DFT results

the (001) LaMnCoSi2 surface (space group I-4m2) (top layer La, then Si and, on the other side, top layer Si, then MnCo) was studied in r2SCAN meta-GGA, where its γ_avg equals 1.53 J m⁻² and its isotropic part of the mean tensile surface stress equals 0.8 N/m.
Within r2SCAN meta-GGA, the (10-1) BiSc6S3 surface (space group P2_1/m) (top layer Bi (out of BiSc), then Sc and, on the other side, top layer S, then Sc (out of BiSc) and Sc) is found to have a γ_avg of 0.78 J m⁻² and an isotropic part of the mean tensile surface stress of 0.7 N/m.
Within r2SCAN meta-GGA, the (01-12) Y2Mg17 surface (space group R-3m) (top layer 3 Mg, then 3 Mg and 3 Mg and, on the other side, top layer 3 Mg, then 3 Mg and Y) is found to have a γ_avg of 0.89 J m⁻² and an isotropic part of the mean tensile surface stress of 0.4 N/m.
the (100) EuAl2 surface (space group Fd-3m) (top layer 2 Al, then Eu and, on the other side, top layer Eu, then 2 Al) was studied in r2SCAN meta-GGA, where its γ_avg equals 1.15 J m⁻² and its isotropic part of the mean tensile surface stress equals 0.7 N/m.
Within r2SCAN meta-GGA, the (100) Co2HfGa surface (space group Fm-3m) (top layer 2 Co, then HfGa and, on the other side, top layer HfGa, then 2 Co) is found to have a γ_avg of 2.59 J m⁻² and an isotropic part of the mean tensile surface stress of 3.5 N/m.
Within r2SCAN meta-GGA, the (110) surface of Cu2GaSe2S (space group Cc) (ending in half a plane of Se over Cu) is found to have a γ_avg of 0.56 J m⁻² and an isotropic part of the mean tensile surface stress of 0.0 N/m.
Within r2SCAN meta-GGA, the (010) Dy2Ni3B6 surface (space group Cmmm) (top layer Dy, then Dy and, on the other side, top layer 2 B, then Ni3B2) is found to have a γ_avg of 2.58 J m⁻² and an isotropic part of the mean tensile surface stress of -1.6 N/m.
Within r2SCAN meta-GGA, the (11-20) Ca3MoO6 surface (space group R-3) (top layer CaO (out of CaO2), then 2 O, Ca, 2 O, 2 Mo, 2 O, Ca, 2 O, CaO2 and 2 Ca and, on the other side, top layer O (out of CaO2), then 2 Ca) is found to have a γ_avg of 0.94 J m⁻², an energy of occupied surface states above the valence band maximum of 0.39 eV and an isotropic part of the mean tensile surface stress of 0.3 N/m.
Within r2SCAN meta-GGA, the (101) CaPtAs surface (space group I4_1md) (top layer a half layer of Ca, then Ca and As and, on the other side, top layer a half layer of Ca, then Ca, Ca and Pt) is found to have a γ_avg of 1.07 J m⁻² and an isotropic part of the mean tensile surface stress of 0.5 N/m.
Within r2SCAN+rVV10, the (11-1) AgAlTeS surface (space group Cc) (top layer S, then Al and, on the other side, top layer Ag, then S) is found to have a γ_avg of 0.56 J m⁻² and an isotropic part of the mean tensile surface stress of -0.5 N/m.
Within r2SCAN meta-GGA, the (0001) HoCo3Cu2 surface (space group P6/mmm) (top layer HoCu2, then 3 Co and, on the other side, top layer 3 Co, then HoCu2) is found to have a γ_avg of 2.02 J m⁻² and an isotropic part of the mean tensile surface stress of 0.7 N/m.
The (11-20) surface of Sr2Pt3In4 (space group P-62m) (ending in 2 In over 2 Sr and, on the other side, ending in Sr2In over 2 In) was studied in r2SCAN meta-GGA, where its γ_avg equals 0.90 J m⁻² and its isotropic part of the mean tensile surface stress equals 0.8 N/m.
the (110) Fe5SiB2 surface (space group I4/mcm) (top layer a half layer of B, then 2 Fe and, on the other side, top layer a half layer of B, then Fe4B2) was studied in r2SCAN meta-GGA, where its γ_avg equals 2.54 J m⁻² and its isotropic part of the mean tensile surface stress equals 3.2 N/m.
Within r2SCAN meta-GGA, the (101) surface of Ca6MgAl (space group I4/mmm) (ending in Ca over Al and, on the other side, ending in Ca over Ca and Mg) is found to have a γ_avg of 0.63 J m⁻² and an isotropic part of the mean tensile surface stress of 0.5 N/m.
Within r2SCAN meta-GGA, the (10-11) surface of NaVS2 (space group R3m) (ending in S over V and, on the other side, ending in S over Na and V) is found to have a γ_avg of 0.57 J m⁻² and an isotropic part of the mean tensile surface stress of 0.0 N/m.
Within r2SCAN meta-GGA, a (010) slab of trimanganese silicide (Mn3Si) (space group Pmmn) (top layer 2 Mn, then MnSi and, on the other side, top layer MnSi, then 2 Mn) is found to have a γ_avg of 1.81 J m⁻² and an isotropic part of the mean tensile surface stress of 1.7 N/m.
The (010) surface of Ca2PtO4 (space group Pbam) (ending in O over Pt and, on the other side, ending in Ca over O) was studied in r2SCAN meta-GGA, where its γ_avg equals 1.49 J m⁻², its energy of occupied surface states above the valence band maximum equals 0.23 eV, its E_CBM − E_SS (lowest unoccupied surface state) equals 0.33 eV and its isotropic part of the mean tensile surface stress equals -0.5 N/m.
Within r2SCAN meta-GGA, the (0001) C14 ZrV2 surface (top layer Zr, then V and, on the other side, top layer 3 V, then Zr) is found to have a γ_avg of 2.21 J m⁻² and an isotropic part of the mean tensile surface stress of -0.4 N/m.
A (11-1) slab of AgSnO(AsO4) (space group C2/c) (top layer Ag, then O and, on the other side, top layer O, then Sn) was studied in r2SCAN meta-GGA, where its γ_avg equals 0.99 J m⁻² and its isotropic part of the mean tensile surface stress equals 0.5 N/m.
the (110) V3Co surface (space group Pm-3n) (top layer V, then Co and, on the other side, top layer V, then V and Co) was studied in r2SCAN meta-GGA, where its γ_avg equals 3.40 J m⁻² and its isotropic part of the mean tensile surface stress equals 2.0 N/m.
Within r2SCAN meta-GGA, the (10-10) surface of Hf6PtAl2 (space group P-62m) (ending in half a plane of Hf over Al, Hf and Hf and, on the other side, ending in half a plane of Hf over Hf2Pt) is found to have a γ_avg of 2.09 J m⁻² and an isotropic part of the mean tensile surface stress of 2.2 N/m.
Within r2SCAN meta-GGA, the (100) W2NiP3 surface (space group C2/m) (top layer a half layer of P, then 2 Ni and, on the other side, top layer a half layer of P, then P and W2P) is found to have a γ_avg of 1.52 J m⁻² and an isotropic part of the mean tensile surface stress of 2.3 N/m.
the (110) Sr2ZnGe2O7 surface (space group P-42_1m) (top layer Sr, then 2 O and, on the other side, top layer GeO, then 2 O) was studied in r2SCAN meta-GGA, where its γ_avg equals 1.07 J m⁻², its energy of occupied surface states above the valence band maximum equals 0.24 eV, its E_CBM − E_SS (lowest unoccupied surface state) equals 0.37 eV and its isotropic part of the mean tensile surface stress equals -0.3 N/m.
the (21-3) Sc4Ti3O12 surface (space group P1) (top layer Sc2Ti2O7, then Sc2TiO5 and, on the other side, top layer Sc2TiO5, then Sc2Ti2O7) was studied in r2SCAN meta-GGA, where its γ_avg equals 1.28 J m⁻² and its isotropic part of the mean tensile surface stress equals 1.3 N/m.
the (100) Ca2CoRhSn4 surface (space group Amm2) (top layer Sn, then CaCo and, on the other side, top layer Sn, then CaRh) was studied in r2SCAN meta-GGA, where its γ_avg equals 0.86 J m⁻² and its isotropic part of the mean tensile surface stress equals 0.8 N/m.
Within r2SCAN meta-GGA, the (10-11) Sr2Ni3CuSi2 surface (space group P3m1) (top layer Si, then Ni and, on the other side, top layer Ni, then Cu) is found to have a γ_avg of 1.41 J m⁻² and an isotropic part of the mean tensile surface stress of 0.8 N/m.
Within r2SCAN meta-GGA, the (001) CaYRh2Zn surface (space group Imm2) (top layer Ca, then Rh2Zn and, on the other side, top layer Y, then Rh2Zn) is found to have a γ_avg of 1.09 J m⁻² and an isotropic part of the mean tensile surface stress of 2.0 N/m.
the (001) Mn3NiIr4 surface (space group Pmmm) (top layer MnIr, then MnIr and MnIr and, on the other side, top layer NiIr, then MnIr) was studied in r2SCAN meta-GGA, where its γ_avg equals 2.83 J m⁻² and its isotropic part of the mean tensile surface stress equals 1.8 N/m.
Within r2SCAN meta-GGA, the (011) LiIrB surface (space group Fddd) (top layer Ir, then B and, on the other side, top layer Li, then Ir) is found to have a γ_avg of 1.69 J m⁻² and an isotropic part of the mean tensile surface stress of 1.6 N/m.
the (11-20) Ba3Sr3As2P4 surface (space group P-62m) (top layer a half layer of Sr, then 2 Ba and, on the other side, top layer a half layer of Sr, then 2 Sr) was studied in r2SCAN+rVV10, where its γ_avg equals 0.87 J m⁻² and its isotropic part of the mean tensile surface stress equals 0.5 N/m.
the (011) Si2(CN2)N2 surface (space group Aea2) (top layer Si, then N) was studied in r2SCAN meta-GGA, where its γ_avg equals 1.81 J m⁻² and its isotropic part of the mean tensile surface stress equals -0.7 N/m.
Within r2SCAN meta-GGA, the (001) ordered YMg0.2Zn0.8 surface (space group P4/mmm) (top layer Mg, then Y and, on the other side, top layer Y, then Zn) is found to have a γ_avg of 0.96 J m⁻² and an isotropic part of the mean tensile surface stress of 1.3 N/m.